Calculated properties

CaZnOS (space group P63mc), N on S's site by r²SCAN, against HSE06's band edges → depth of the donor charge transition level from the CBM 3.85 eV, defect acceptor level above the valence band edge 1.11 eV, deepest defect level measured from the nearest band edge 1.11 eV, defect luminescence band maximum 1.79 eV, classical capture barrier 0.70 eV